Formula  System  Theory  Remark  Result
a-GaZnO (Ga:Zn = 1:2)  48 Zn atoms, pristine, quenched model 5  HSE06 on r2SCAN geometries  such values missed their lab check; a learned potential made the glass  average absolute nuclear quadrupole coupling constant C_Q of ⁶⁷Zn across all sites 26.4 MHz; mean abs(C_Q) of ⁶⁷Zn (3 sites, Zn–O CN = 3) 54.6 MHz; mean abs(C_Q) of ⁶⁷Zn (43 sites, Zn–O CN = 4) 24.5 MHz
a-InZnO (In:Zn = 2:1)  24 Zn atoms, pristine, quenched model 4  r2SCAN  such values missed their lab check; a learned potential made the glass  average absolute nuclear quadrupole coupling constant C_Q of ⁶⁷Zn across all sites 19.6 MHz; mean abs(C_Q) of ⁶⁷Zn (16 sites, Zn–O CN = 4) 18.9 MHz; mean abs(C_Q) of ⁶⁷Zn (8 sites, Zn–O CN = 5) 20.9 MHz
a-InZnO (In:Zn = 1:1)  36 Zn atoms, pristine, quenched model 6  HSE06 on r2SCAN geometries  such values missed their lab check; a learned potential made the glass  average absolute nuclear quadrupole coupling constant C_Q of ⁶⁷Zn across all sites 22.8 MHz; mean abs(C_Q) of ⁶⁷Zn (30 sites, Zn–O CN = 4) 23.7 MHz; mean abs(C_Q) of ⁶⁷Zn (5 sites, Zn–O CN = 5) 19.9 MHz